Relaxed structures from a DFT study of BCl3 adsorbed on Si(111), with one F on each top Si atom

They can include metastable forms and reference structures, such as a clean host or a free molecule. Learned potentials proposed many of the starting structures, and made any amorphous part.

A slab (BCl3F9H9Si54), relaxed in r2SCAN+rVV10 with the first 27 atoms held:
76
Lattice="11.531 0 0 -5.7655 9.9862 0 0 0 31" pbc="T T F"
H 1.922 1.11 5
H 5.766 1.11 5
H 9.609 1.11 5
H 0 4.438 5
H 3.844 4.438 5
H 7.687 4.438 5
H -1.922 7.767 5
H 1.922 7.767 5
H 5.766 7.767 5
Si 1.922 1.11 6.495
Si 5.766 1.11 6.495
Si 9.609 1.11 6.495
Si 0 4.438 6.495
Si 3.844 4.438 6.495
Si 7.687 4.438 6.495
Si -1.922 7.767 6.495
Si 1.922 7.767 6.495
Si 5.766 7.767 6.495
Si 0 0 7.28
Si 3.844 0 7.28
Si 7.687 0 7.28
Si -1.922 3.329 7.28
Si 1.922 3.329 7.28
Si 5.766 3.329 7.28
Si -3.844 6.657 7.28
Si 0 6.657 7.28
Si 3.844 6.657 7.28
Si 0.001 0 9.629
Si 7.688 0 9.629
Si -1.921 3.328 9.629
Si 1.922 3.327 9.628
Si 5.767 3.328 9.628
Si -3.842 6.658 9.628
Si -0.001 6.657 9.627
Si 3.844 6.657 9.628
Si -1.921 9.984 9.627
Si 0.001 2.218 10.416
Si 3.846 2.216 10.41
Si 7.689 2.218 10.416
Si -1.922 5.547 10.416
Si 1.921 5.548 10.409
Si 5.768 5.549 10.41
Si -3.842 8.877 10.416
Si 0.002 8.875 10.415
Si 3.845 8.876 10.416
Si 0.001 2.218 12.772
Si 3.846 2.214 12.763
Si 7.688 2.219 12.772
Si -1.923 5.547 12.772
Si 1.918 5.548 12.762
Si 5.77 5.551 12.763
Si -3.842 8.878 12.772
Si 0.002 8.874 12.771
Si 3.844 8.876 12.772
Si 1.925 1.111 13.53
Si 5.768 1.107 13.528
Si 9.611 1.109 13.529
Si 0 4.437 13.529
Si 3.845 4.438 13.496
Si 7.686 4.437 13.531
Si -1.92 7.766 13.53
Si 1.925 7.763 13.53
Si 5.768 7.768 13.528
F 1.932 1.117 15.132
F 5.768 1.102 15.13
F 9.611 1.108 15.131
F 0.002 4.439 15.131
F 3.843 4.439 15.102
F 7.678 4.439 15.133
F -1.919 7.766 15.132
F 1.927 7.754 15.132
F 5.771 7.767 15.131
Cl 4.688 2.87 17.843
B 3.888 4.416 17.863
Cl 2.149 4.496 17.894
Cl 4.83 5.881 17.866

A slab (BCl3F9H9Si54), relaxed in r2SCAN+rVV10 with the first 27 atoms held:
76
Lattice="11.531 0 0 -5.7655 9.9862 0 0 0 31" pbc="T T F"
H 1.922 1.11 5
H 5.766 1.11 5
H 9.609 1.11 5
H 0 4.438 5
H 3.844 4.438 5
H 7.687 4.438 5
H -1.922 7.767 5
H 1.922 7.767 5
H 5.766 7.767 5
Si 1.922 1.11 6.495
Si 5.766 1.11 6.495
Si 9.609 1.11 6.495
Si 0 4.438 6.495
Si 3.844 4.438 6.495
Si 7.687 4.438 6.495
Si -1.922 7.767 6.495
Si 1.922 7.767 6.495
Si 5.766 7.767 6.495
Si 0 0 7.28
Si 3.844 0 7.28
Si 7.687 0 7.28
Si -1.922 3.329 7.28
Si 1.922 3.329 7.28
Si 5.766 3.329 7.28
Si -3.844 6.657 7.28
Si 0 6.657 7.28
Si 3.844 6.657 7.28
Si 0 0 9.628
Si 3.846 0 9.627
Si 7.688 -0.001 9.628
Si -1.921 3.329 9.629
Si 1.922 3.329 9.629
Si 5.766 3.327 9.627
Si -3.842 6.657 9.628
Si 0.001 6.656 9.629
Si 3.844 6.658 9.628
Si 0.001 2.218 10.416
Si 3.845 2.219 10.415
Si 7.689 2.218 10.414
Si -1.92 5.547 10.418
Si 1.923 5.547 10.417
Si 5.766 5.545 10.408
Si -3.841 8.877 10.408
Si 0.002 8.876 10.414
Si 3.844 8.877 10.415
Si 0.001 2.218 12.773
Si 3.844 2.219 12.771
Si 7.689 2.217 12.769
Si -1.92 5.547 12.775
Si 1.923 5.547 12.773
Si 5.765 5.549 12.76
Si -3.845 8.876 12.76
Si 0.002 8.876 12.769
Si 3.846 8.875 12.77
Si 1.923 1.105 13.53
Si 5.767 1.109 13.527
Si 9.612 1.107 13.531
Si 0.003 4.436 13.534
Si 3.848 4.439 13.53
Si 7.685 4.439 13.522
Si -1.924 7.769 13.522
Si 1.925 7.766 13.531
Si 5.77 7.764 13.523
F 1.927 1.1 15.133
F 5.768 1.108 15.13
F 9.609 1.108 15.134
F 0.01 4.432 15.136
F 3.855 4.438 15.133
F 7.671 4.439 15.125
F -1.93 7.781 15.125
F 1.923 7.768 15.134
Cl 5.788 7.753 15.585
F -2.09 5.639 17.147
B -3.07 6.198 17.814
Cl 7.073 5.242 18.254
Cl -2.954 7.88 18.252

A slab (BCl3F9H9Si54), relaxed in r2SCAN+rVV10 with the first 27 atoms held:
76
Lattice="11.531 0 0 -5.7655 9.9862 0 0 0 31" pbc="T T F"
H 1.922 1.11 5
H 5.766 1.11 5
H 9.609 1.11 5
H 0 4.438 5
H 3.844 4.438 5
H 7.687 4.438 5
H -1.922 7.767 5
H 1.922 7.767 5
H 5.766 7.767 5
Si 1.922 1.11 6.495
Si 5.766 1.11 6.495
Si 9.609 1.11 6.495
Si 0 4.438 6.495
Si 3.844 4.438 6.495
Si 7.687 4.438 6.495
Si -1.922 7.767 6.495
Si 1.922 7.767 6.495
Si 5.766 7.767 6.495
Si 0 0 7.28
Si 3.844 0 7.28
Si 7.687 0 7.28
Si -1.922 3.329 7.28
Si 1.922 3.329 7.28
Si 5.766 3.329 7.28
Si -3.844 6.657 7.28
Si 0 6.657 7.28
Si 3.844 6.657 7.28
Si 0 -0.001 9.629
Si 3.844 0 9.628
Si 7.688 -0.001 9.628
Si -1.921 3.328 9.629
Si 1.922 3.329 9.629
Si 5.766 3.326 9.627
Si -3.845 6.658 9.628
Si 0.001 6.66 9.627
Si 3.843 6.658 9.628
Si 0.001 2.218 10.416
Si 3.844 2.218 10.415
Si 7.689 2.218 10.415
Si -1.92 5.549 10.409
Si 1.921 5.548 10.414
Si 5.764 5.545 10.409
Si -3.841 8.877 10.415
Si 0.001 8.878 10.417
Si 3.843 8.877 10.416
Si 0.001 2.218 12.772
Si 3.843 2.219 12.771
Si 7.691 2.218 12.772
Si 1.918 5.549 12.769
Si -1.918 5.552 12.762
Si 5.759 5.55 12.761
Si -3.846 8.874 12.77
Si 0 8.879 12.774
Si 3.847 8.873 12.771
Si 1.922 1.107 13.531
Si 5.767 1.113 13.533
Si 9.614 1.105 13.533
Si -0.002 4.438 13.528
Si 3.839 4.44 13.527
Si 7.688 4.446 13.505
Si -1.923 7.768 13.531
Si 1.924 7.767 13.532
Si 5.768 7.763 13.532
F 1.924 1.109 15.134
F 5.771 1.119 15.135
F 9.617 1.101 15.135
F -0.008 4.439 15.131
F 3.825 4.44 15.129
F 7.697 4.465 15.113
F -1.921 7.76 15.133
F 1.923 7.764 15.134
Cl 5.78 7.734 15.59
Cl 8.612 2.93 17.827
Cl 5.765 4 17.753
B 7.488 4.262 17.792
F 7.946 5.491 17.816

A slab (BCl3F9H9Si54), relaxed in r2SCAN+rVV10 with the first 27 atoms held:
76
Lattice="11.531 0 0 -5.7655 9.9862 0 0 0 31" pbc="T T F"
H 1.922 1.11 5
H 5.766 1.11 5
H 9.609 1.11 5
H 0 4.438 5
H 3.844 4.438 5
H 7.687 4.438 5
H -1.922 7.767 5
H 1.922 7.767 5
H 5.766 7.767 5
Si 1.922 1.11 6.495
Si 5.766 1.11 6.495
Si 9.609 1.11 6.495
Si 0 4.438 6.495
Si 3.844 4.438 6.495
Si 7.687 4.438 6.495
Si -1.922 7.767 6.495
Si 1.922 7.767 6.495
Si 5.766 7.767 6.495
Si 0 0 7.28
Si 3.844 0 7.28
Si 7.687 0 7.28
Si -1.922 3.329 7.28
Si 1.922 3.329 7.28
Si 5.766 3.329 7.28
Si -3.844 6.657 7.28
Si 0 6.657 7.28
Si 3.844 6.657 7.28
Si 0.001 0 9.628
Si 3.845 0.001 9.628
Si 7.687 0.001 9.627
Si -1.921 3.328 9.63
Si 1.923 3.328 9.63
Si 5.766 3.327 9.628
Si -3.842 6.658 9.628
Si 0.001 6.655 9.628
Si 3.844 6.658 9.627
Si 0.001 2.218 10.416
Si 3.846 2.219 10.418
Si 7.688 2.219 10.418
Si -1.921 5.547 10.416
Si 1.924 5.547 10.415
Si 5.767 5.546 10.407
Si -3.84 8.878 10.413
Si 0.001 8.874 10.41
Si 3.843 8.878 10.412
Si 0.001 2.218 12.773
Si 3.846 2.219 12.775
Si 7.687 2.22 12.776
Si -1.921 5.547 12.772
Si 1.923 5.547 12.771
Si 5.767 5.553 12.759
Si -3.843 8.877 12.767
Si 0.002 8.871 12.763
Si 3.845 8.877 12.766
Si 1.923 1.108 13.532
Si 5.767 1.1 13.525
Si 9.611 1.107 13.532
Si 0.002 4.437 13.53
Si 3.85 4.443 13.525
Si 7.685 4.443 13.528
Si -1.922 7.766 13.529
Si 1.926 7.766 13.529
Si 5.767 7.769 13.522
F 1.925 1.107 15.135
F 5.767 1.07 15.128
F 9.61 1.106 15.135
F 0.004 4.438 15.133
F 3.858 4.457 15.129
F 7.677 4.456 15.132
F -1.915 7.771 15.132
F 1.923 7.767 15.132
Cl 5.766 7.762 15.581
Cl 5.755 3.114 17.594
F 6.803 5.527 17.841
B 5.696 4.827 17.899
Cl 4.202 5.634 18.286
